Computed values

an N vacancy near the interface of SiO2 on GaN(1-100), 4.4 Å into the GaN from interface 1, at a site bonded to 4 Ga; DFT-HSE06 (remark: one site in one model; a metastable level; this method missed its lab check); transition level above valence band of amorphous SiO2 (+2/+1): 1.27 eV; transition level below conduction band of amorphous SiO2 (+2/+1): 6.20 eV